{"compound": "hexagonal GaN", "system": "Au_{Ga}, charge 0, spin 1, about Cs symmetry, nucleus: Ga with 4 N at 1.93 to 1.95 Å, 3.32 Å from the atom with the most spin, mean of 2 alike", "method": "PBEsol on HSE06 geometries", "remark": "the ground state is unsure; the sign means little, as η is near 1", "nuclear quadrupole coupling constant (NQCC) of gallium-69 [MHz]": 5.47}